atomic Al adsorbed on Al-terminated D023-ZrAl3(110) / rev-vdW-DF2 / net Bader charge of the adsorbate: 0.02 e / work function change upon adsorption at one adsorbate per 1.47 nm²: 0.04 eV / upper end of the adsorbate's harmonic vibrational spectrum: 204 cm-1
Mo(C₆H₆)₂ adsorbed on Si(100)-(2×1) with one OH and one H per dimer, all OH on the same side of the row, molecular adsorption, coverage 0.85 nm⁻² / r2SCAN+rVV10 (remark: the surface is metastable, as it has a lower form) / net Bader charge of the adsorbate: 0.10 e / ΔE_vac on adsorption: -0.68 eV
SiHMe3 adsorbed on fluorinated rutile SnO2(110), with 4.7 terminal F and 4.7 bridging F per nm², molecular adsorption, coverage 0.78 nm⁻² / r2SCAN+rVV10 (remark: at best metastable, as a reacted form is lower in r2SCAN+rVV10) / net Bader charge of the adsorbate: 0.24 e / ΔE_vac on adsorption: -1.08 eV
atomic Ni adsorbed on Ni/Si-terminated NiSi(010) (axes b < a < c) / rev-vdW-DF2 / net Bader charge of the adsorbate: -0.38 e / work function change upon adsorption at one adsorbate per 1.16 nm²: 0.03 eV / upper end of the adsorbate's harmonic vibrational spectrum: 246 cm-1
Ru(C2H5)Cp(CO)2 adsorbed on Ru(10-15) precovered with 11.8 H per nm², slab area 1.69 × 10⁻¹⁴ cm² per cell / rev-vdW-DF2 / net Bader charge of the adsorbate: -0.46 e / change in work function due to adsorption: -0.85 eV / upper end of the adsorbate's harmonic vibrational spectrum: 3156 cm-1
CO on the (211) surface of iridium precovered with 5.5 oxygen atoms per nm², slab area 1.09 × 10⁻¹⁴ cm² per cell / rev-vdW-DF2 / net Bader charge of the adsorbate: -0.06 e / change in work function due to adsorption: 0.15 eV / upper end of the adsorbate's harmonic vibrational spectrum: 2032 cm-1
EtOH adsorbed on bare α-Al2O3(1-102), coverage 0.82 per nm², intact / r2SCAN+rVV10 / net Bader charge of the adsorbate: -0.06 e / ΔE_vac on adsorption: -0.60 eV
CH₃OH on CO-precovered Mo(321) (9.0 CO/nm²), slab area 1.11 × 10⁻¹⁴ cm² per cell / rev-vdW-DF2 (remark: the layer has a lower arrangement that the search missed; the search may have missed a lower arrangement of the layer) / net Bader charge of the adsorbate: 0.09 e / change in work function due to adsorption: -0.60 eV / upper end of the adsorbate's harmonic vibrational spectrum: 3092 cm-1